Calculated properties

- α-cristobalite SiO2(101) with 4.9 single silanols per nm², band of the O-H stretch of weakly hydrogen-bonded OH bonded to Si (one mode per cell) at the reacting site before the step O-HfCl3* + H2 → O-HfHCl2* + HCl (earlier: HfCl4 binds at O-H and loses Cl as HCl), 1.6 nm² cell: DFT-PBEsol (remark: such values missed their lab check in r2SCAN+rVV10) ν̃_harm 3578 cm^-1